First-principles data

Calculations on the gas-phase dissociative ionization e⁻ + AsHMe → AsMe + H⁺ + 2 e⁻ with PBE0-D3(BJ)//ωB97X-D3(BJ) (remark: not checked against measurements) yield a thermochemical threshold energy at 0 K of 16.46 eV.
Calculations on the gas-phase dissociative ionization e⁻ + NiHI → NiH⁺ + I + 2 e⁻ with CCSD(T)//ωB97X-D3(BJ) (remark: not checked against measurements) yield a thermochemical threshold energy at 0 K of 10.73 eV.
With B2GP-PLYP-D3(BJ)//ωB97X-D3(BJ), we obtain for the gas-phase dissociative electron attachment e⁻ + SiClBrI2 → SiBrI2⁻ + Cl (remark: not checked against measurements) a thermochemical threshold energy at 0 K of 1.15 eV.
With PBE0-D3(BJ)//ωB97X-D3(BJ), we obtain for dissociative ionization of gaseous TeHF into TeF + H⁺ + 2 e⁻ by electron impact (remark: not checked against measurements) a thermochemical threshold energy at 0 K of 16.20 eV.